DFT results

PET-OMat-S (machine-learned potential) run on TiWCoPtSi4 in #8 (remark: doubtful: the cell and its end members may not have kept one structure) finished: formation energy referenced to the P2/m phases of TiWPt2Si4 and TiWCo2Si4 = 8.281 meV per atom